First-principles data

Within r2SCAN+rVV10, a neutral Ge atom on Al's site in clean (10-10) surface of AlN (in-plane supercell area 1.23 nm²) is found to have a Bader charge of the Ge atom (in the top atomic layer) of 1.46 e, a Bader charge of the Ge atom (in the second atomic layer) of 2.10 e, a Bader charge of the Ge atom (in the third atomic layer) of 2.06 e, a Bader charge of the Ge atom (in the fourth atomic layer) of 2.07 e and a Bader charge of the Ge atom (in the sixth atomic layer) of 2.08 e.